First-principles data

DFT (PBEsol) predicts that the band of the Al-Si stretch of Si bonded to Al and three C (mixed with the motion of the slab's own bonds; 2 modes per cell) at the reacting site before the step SiMe3* → SiMe2* + Me* (earlier: SiMe3(NMe2) dissociates at its bond to NMe2) on bare Al(111) (1.1 nm² cell) has an average bond length for the stretching mode of 2.532 Å.

rev-vdW-DF2 gives a lone tin adatom on otherwise adsorbate-free β-Si₃N₄(0001) (before reaction with the surface) (remark: the same calculation in r2SCAN+rVV10 missed its lab check; the program warned about an electronic state; the surface is metastable, as it has a lower form) an atomic binding energy to the surface, referenced to the atom in vacuum (positive if bound) of 4.03 eV.

PBEsol (partly with r2SCAN force constants) + T-matrix and Boltzmann transport predicts that the Ga_Sn defect in rutile tin(IV) oxide (P4₂/mnm, no. 136) (charge state +1, free-carrier scattering neglected, directionally averaged) (remark: the same calculation in r2SCAN missed its lab check on dopants that give free carriers; the defect's scattering is probably a little low) has a critical defect concentration for a 10% drop in κ_L at 300 K of 1.8e+19 cm^-3 and a critical defect concentration for a 50% drop in κ_L at 300 K of 2.6e+20 cm^-3.

r2SCAN + T-matrix and Boltzmann transport gives the Na_Ga defect in cubic gallium(III) antimonide (charge state -2, off-site Na (interstitial–vacancy-like), free-carrier scattering neglected, defect concentration 1×10²⁰ cm⁻³) (remark: this method missed its lab check on dopants that give free carriers; the defect's scattering is probably a little low) an average phonon-defect scattering rate at 0.5 THz due to force-constant changes only of 0.38 ns⁻¹, an average phonon-defect scattering rate at 1 THz due to force-constant changes only of 19 ns⁻¹, an average phonon-defect scattering rate at 1.5 THz due to force-constant changes only of 90 ns⁻¹, an average phonon-defect scattering rate at 2 THz due to force-constant changes only of 100 ns⁻¹ and an average phonon-defect scattering rate at 3 THz due to force-constant changes only of 34 ns⁻¹.